PBEsol+DMFT gives Ta6PdPt (space group Pm-3, No. 200) (uniaxial [111] strain of -0.8%) a largest local d moment surviving at long times in the paramagnet of 0.025 μB, a maximum equal-time d-shell moment of 0.888 μB and a ratio of the quasiparticle effective mass to the band mass of 1.004.